- VRbSbI₆ [P312, No. 149]: r²SCAN+U+rVV10 heat of formation -0.8 eV per atom